First-principles data

aluminum nitride (AlN), defect pair of B incorporated on the Al sublattice and Si incorporated on the Al sublattice (B_{Al}–Si_{Al}), charge 0, spin 1/2, about C1 symmetry, nucleus: Al with 4 N at 1.88 to 1.93 Å, 2.48 Å from the atom with the most spin by HSE06 (remark: the isotropic part lacks core polarization) → principal ²⁷Al hyperfine value (smallest in size) 0.32 MHz, principal ²⁷Al hyperfine value (middle in size) -16.6 MHz, principal ²⁷Al hyperfine value (largest in size) -16.9 MHz
alpha-aluminum oxide, defect pair of Hf incorporated on the Al sublattice and Zr incorporated on the Al sublattice (Hf_{Al}–Zr_{Al}), charge -1, spin 1/2, about C1 symmetry, nucleus: Al with 6 O at 1.74 to 2.06 Å, 3.33 Å from the atom with the most spin, mean of 2 alike by HSE06 (remark: the isotropic part lacks core polarization) → principal ²⁷Al hyperfine value (smallest in size) 17.6 MHz, principal ²⁷Al hyperfine value (middle in size) 17.7 MHz, principal ²⁷Al hyperfine value (largest in size) 21.0 MHz